ωB97M-V//ωB97X-D3(BJ) run on gas-phase dissociation AlMe(OH)2 → AlMe(OH) + OH (remark: not checked against measurements) finished: bond strength (BDE, 0 K) = 5.59 eV
ωB97M(2) with measured sublimation enthalpies run on reaction Mo(CH2CHCH2)4(g) + (CH3)3CNH2(g) → Mo(s) + 14/3 CH3CHCH2(g) + CH3CN(g) (remark: the same calculation in ωB97M-V missed its lab check) finished: ΔrH(298 K) = 0.01 eV
r²SCAN+rVV10 run on HCOOH adsorbed on Ge(100)-(2×1), with one H on each dimer atom, coverage 0.78 per nm², intact finished: surface preparation energy (distortion to the adsorption geometry) = 0.01 eV, adsorbate deformation energy = 0.01 eV, interaction energy of the deformed adsorbate and surface = -0.36 eV, ΔEc,nl on adsorption (nonlocal dispersion term) = -0.17 eV, ΔZPVE upon adsorption = 0.02 eV, highest harmonic ν̃ of the adsorbate = 3505 1/cm
B3LYP-D4/C-PCM run on aqueous cleavage of the Si-O bond of SiF2-O in the ring SiF2O(SiH2O)4 (a cluster model of SiO2) by acid hydrolysis with H3O⁺, 3 additional explicit H₂O, etchant at 1 mol L⁻¹, associative reaction path (remark: this method missed its lab check; probably too high, as the hydronium must stay beside the bond) finished: increase in Gibbs energy at 25 °C across the pair of points setting the barrier in ωB97M-V = 77.7 kJ/mol